Simulation summary

PET-OMat-S (machine-learned potential) predicts that Ag3Au3Pb2 (R3m, rhombohedral) has an enthalpy of formation of 0.04 eV atom⁻¹.

PET-MAD-S 1.6+D3(BJ) (machine-learned potential) gives InAlN2 (Cm, monoclinic) an enthalpy of formation of -0.85 eV atom⁻¹.